formula  system  theory  remark  result
amorphous In-Ga-Zn-O (In:Ga:Zn = 1:1:2)  In atom (neighbours O at 2.05, 2.11, 2.15 and 2.17 Å; nearest metal Ga at 3.38 Å; 2.2 Å from the defect) at an O vacancy (charge +1; the missing O was bonded to 2 In and 1 Ga; nearest metals Ga at 1.8 Å, In at 2.2 Å, In at 2.2 Å, Ga at 3.3 Å and Ga at 3.5 Å)  r²SCAN  a learned potential made the glass; it may ionize in a larger cell; this form is never the stable one in HSE06  net s spin on the atom (in its PAW sphere) 0.015 electrons; net p spin on the atom (in its PAW sphere) 0.002 electrons; net d spin on the atom (in its PAW sphere) 0.001 electrons
GaAs (F-43m) with Zn on 3.12% of the Ga sites (6.9×10²⁰ cm⁻³)  periodic array of neutral dopants, at the undoped r2SCAN lattice, no spin-orbit coupling  LAK on r2SCAN geometries  not checked against measurements  shift of the valence band edge on doping (aligned at the host's cores) 0.084 eV; spectral weight kept by the valence band edge 98 %; share of the valence band edge on Zn 2.0 %; shift of the conduction band edge on doping (aligned at the host's cores) 0.056 eV; spectral weight kept by the conduction band edge 95 %; share of the conduction band edge on Zn 0.4 %
melt-quenched SiC thin film on bcc Mo(100)  layer loading 44 atoms per square nanometre, mean of 2 model structures, 159 Å² cell in plane  r2SCAN + Boltzmann transport  this method missed its lab check; a learned potential made the layer; the bare face reconstructs in this cell  diffuseness 1 - p of electron scattering (share of drift momentum lost, 0 if specular) 0.592; added resistivity times thickness per surface of a thick film 7.57 μΩ cm nm
Ir6 cluster on Ag(111)  most stable structure located, not reacted with the substrate  r2SCAN+rVV10  this method missed its lab check; rests on an intact structure that is metastable against reacting with the surface  energy to detach one atom as an isolated adatom 3.02 eV
gaseous RhH(CO)4⁺  doublet, cation of: tetracarbonylhydridorhodium  ωB97X-D3(BJ)  -  highest Hirshfeld spin population on one carbonyl ligand 0.10
a 2-atom In cluster on Si(100)-(2×1), with one H on each dimer atom  -  r2SCAN+rVV10  this method missed its lab check; reactions weren't searched for, so a lower one may exist  energy of a form that breaks surface bonds, relative to the lowest intact form -0.41 eV
w-Al0.75Sc0.25N with 12.5% Hf and 4.17% compensating vacancies on the cation sublattice  zero stress, one Al28Sc12Hf6N48 special quasirandom structure (SQS)  r²SCAN  the same calculation in HSE06 missed its lab check  computed band gap (counting any defect levels) 2.98 eV
the gas-phase dissociative ionization e⁻ + MoO2ClI → MoO2Cl⁺ + I + 2 e⁻  -  ωB97M-V//ωB97X-D3(BJ)  not checked against measurements  thermochemical threshold energy at 0 K 12.07 eV
reaction Rh(acac)(cod)* → Rh(cyclo[CH2CH2CHCHCH2CHCHCH])(acac)* + H* on Rh(111) precovered with 10.2 H per nm²  1.57 nm² cell, acac: acetylacetonate, cod: 1,5-cyclooctadiene  RPBE//rev-vdW-DF2  any barrier to entering the layer is left out  energy of the transition state relative to the gas-phase reactant 2.15 eV
wurtzite ZnO with Mg on 50% of the cation sites, with the dopants filling adjacent basal planes in turn  stress-free, Zn24Mg24O48 cell  r2SCAN+rVV10  -  mean Born effective charge of Mg (perpendicular to c) 1.80 e; mean Born effective charge of Mg (along c) 2.12 e; mean Born effective charge of Zn (perpendicular to c) 2.08 e; mean Born effective charge of Zn (along c) 1.84 e; mean Born effective charge of O (perpendicular to c) -1.94 e; mean Born effective charge of O (along c) -1.98 e
TiBr2 adsorbed on the silicon-terminated (021) face of the C49 polymorph of TiSi2 (a axis shortest, b axis longest)  -  rev-vdW-DF2  this method missed its lab check  formation energy (against Ti(s), HBr(g) and H2(g)) -3.98 eV
solid Ti(C4H9Se)2(C5H5)2 (C4H9Se has SMILES CC(C)(C)[Se-])  type: molecular crystal, space group: C2/c, Z (primitive): 2, model: ordered (actual crystal disordered)  PBE0-D4//rev-vdW-DF2  the same calculation in rev-vdW-DF2 missed its lab check on differences between like compounds  static sublimation energy (no vibrations) 108.2 kJ/mol; sublimation enthalpy at 298 K 106.3 kJ/mol; D4 dispersion part of the static sublimation energy 124.9 kJ/mol